Simulation summary

Within DFT-PBE, a substitutional P impurity at the Te site (PTe) (site 1 of 4) in ordered CdS₀.₂Te₀.₈ (Cm) (1 in 12) is found to have a substitution energy of 1.47 eV.
Within SevenNet-l3i5 (machine-learned potential), Au substituting for Pd in δ-Pd2Al3 (P-3m1) (1 in 12) is found to have a substitution energy of 0.86 eV.
Within DFT-PBEsol, a substitutional S impurity at the N site (SN) in wurtzite GaN (under -0.75% of biaxial strain in the (0001) plane, 1 in 18) is found to have a substitution energy of 2.73 eV.
Within DFT-PBEsol, a substitutional Sn impurity at the In site (SnIn) (site 1 of 5) in In₅BN₄P₂ (P3m1) (1 in 15) is found to have a substitution energy of 0.66 eV.
A substitutional Mg impurity at the Ti site (MgTi) (site 2 of 2) in ordered Hf₀.₂₅Ti₀.₇₅Si₂ (C222) (1 in 6) was studied in DFT-PBE (remark: doubtful: it includes the strain energy of another functional's geometry), where its substitution energy equals 2.60 eV.
A substitutional Ge impurity at the Ga site (GeGa) (site 4 of 4) in ordered GaSe₀.₅S₀.₅ (P3m1) (1 in 16) was studied in PBE+D3(BJ), where its substitution energy equals 1.68 eV.
Within DFT-PBEsol, a substitutional P impurity at the Ge site (PGe) in ordered Si₀.₅Ge₀.₅ (Imm2) (under +1.2% of biaxial strain in the (110) plane, 1 in 16) is found to have a substitution energy of 0.38 eV.
Mn substituting for Fe in rhombohedral BiFeO3 (R3c) (1 in 6) was studied in DFT-PBE (remark: doubtful), where its substitution energy equals -0.77 eV.
A substitutional Hf impurity at the Sc site (HfSc) in ordered Sc₀.₅In₀.₅N (R3̄m) (1 in 7) was studied in DFT-PBE (remark: doubtful: it includes the strain energy of another functional's geometry), where its substitution energy equals 1.12 eV.
Within LAK, a substitutional Sn impurity at the Ge site (SnGe) (site 1 of 2) in ordered Si₂.₅Ge₁.₅C (C2) (1 in 9) (remark: doubtful: it includes the strain energy of another functional's geometry) is found to have a substitution energy of 0.53 eV.
Within MACE-MPA-0 (machine-learned potential), a substitutional Sn impurity at the Nb site (SnNb) in niobium tungsten telluride NbW₃Te₈ (Pm) (1 in 4) (remark: doubtful: it includes the strain energy of another functional's geometry) is found to have a substitution energy of 2.21 eV.
A substitutional Mg impurity at the Si site (MgSi) (site 6 of 8) in ordered Ge₀.₂Si₀.₈ (Cm) (1 in 24) was studied in PET-OMAD-S (machine-learned potential), where its substitution energy equals 1.75 eV.
A substitutional Ni impurity at the Zn site (NiZn) (site 1 of 3) in cadmium zinc oxide CdZn₅O₆ (Pmm2) (1 in 10) was studied in DFT-PBE, where its substitution energy equals 2.12 eV.
Within DFT-PBE, W substituting for Ti (next to 4 C and 2 N) in Ti5C2N3 (C2/m) (1 in 15) is found to have a substitution energy of 2.03 eV.
A substitutional Ni impurity at the Si site (NiSi) in WGeSi (P4/nmm) (1 in 8) was studied in PET-OMat-S (machine-learned potential), where its substitution energy equals 1.36 eV.
A substitutional Te impurity at the As site (TeAs) in B₂NAs (P4̄m2) (1 in 8) was studied in DFT-r2SCAN (remark: doubtful: it includes the strain energy of another functional's geometry), where its substitution energy equals 4.08 eV.
Within PBE+D3(BJ), a substitutional Cl impurity at the Se site (ClSe) (site 3 of 4) in ordered In₀.₂₅Ga₀.₇₅Se (P3m1) (1 in 16) is found to have a substitution energy of 0.53 eV.
A substitutional Zn impurity at the In site (ZnIn) (next to 1 As and 3 P) in ordered InAs₀.₅P₀.₅ (P3m1) (1 in 18) was studied in DFT-PBEsol, where its substitution energy equals 0.51 eV.
Within DFT-PBE, a substitutional vanadium impurity at the Ti site (site 7 of 7) in ordered Hf₀.₁₂₅Ti₀.₈₇₅Si (Pm) (1 in 14) is found to have a substitution energy of 0.82 eV.
A substitutional Sn impurity at the Nb site (SnNb) in TiNbCo₄ intermetallic (F4̄3m) (1 in 4) was studied in revPBE (remark: doubtful: it includes the strain energy of another functional's geometry), where its substitution energy equals 0.67 eV.
Within DFT-PBE, a substitutional Zr impurity at the Hf site (ZrHf) in rock-salt HfC (Fm3̄m) (1 in 16) is found to have a substitution energy of 0.20 eV.
A substitutional Br impurity at the Se site (BrSe) in TiMoSe₂Te₂ (P6̄m2) (under -0.8% of biaxial strain in the (0001) plane (on the ordered crystal's own axes), 1 in 8) was studied in PET-MAD-S 1.6 (machine-learned potential) (remark: doubtful: it includes the strain energy of another functional's geometry), where its substitution energy equals 0.76 eV.
I substituting for S in a sheet of GeS (1 in 16) was studied in DFT-PBE, where its substitution energy equals 1.48 eV.
Within DFT-PBE, a substitutional O impurity at the Cl site (OCl) in Cu₃TeS₃Cl (R3m) (under +0.8% of biaxial strain in the (0001) plane, 1 in 4) is found to have a substitution energy of 0.56 eV.
Within MACE-MPA-0 (machine-learned potential), a substitutional Ta impurity at the Hf site (TaHf) (4-fold site) in ordered HfSn₀.₅Si₀.₅O₄ (I4̄m2) (1 in 4) is found to have a substitution energy of 2.17 eV.
A substitutional Nb impurity at the Mo site (NbMo) (3-fold site) in hafnium molybdenum carbide Hf₂Mo₂C₃ (R3m) (1 in 8) was studied in MACE-MPA-0 (machine-learned potential), where its substitution energy equals -0.31 eV.
Within PET-MAD-S 1.6 (machine-learned potential), a substitutional Sb impurity at the Ge site (SbGe) in BeGeAs₂ (R3m) (1 in 7) is found to have a substitution energy of 1.06 eV.
A substitutional I impurity at the S site (IS) in berndtite (SnS₂) (P3̄m1) (under +1.6% of biaxial strain in the (0001) plane, 1 in 18) was studied in r2SCAN+rVV10, where its substitution energy equals 0.66 eV.
Within SevenNet-0 (machine-learned potential), a substitutional Cd impurity at the Al site (CdAl) (6-fold site) in Pt₂Al₃ intermetallic (P3̄m1) (1 in 18) is found to have a substitution energy of 1.38 eV.
Within DFT-PBE, a substitutional Ga impurity at the Si site (GaSi) in ordered Si₀.₅Sn₀.₅ (R3̄m) (1 in 14) (remark: doubtful: it includes the strain energy of another functional's geometry) is found to have a substitution energy of 0.10 eV.
A substitutional I impurity at the S site (IS) (site 4 of 5) in zinc sulfide ZnS (Cm) (1 in 15) was studied in DFT-PBE (remark: doubtful), where its substitution energy equals 2.49 eV.
Within DFT (LDA), N substituting for S in 2H-WS2 (P63/mmc) (under +2% of biaxial strain in the (0001) plane, 1 in 16) (remark: doubtful: it includes the strain energy of another functional's geometry) is found to have a substitution energy of 1.40 eV.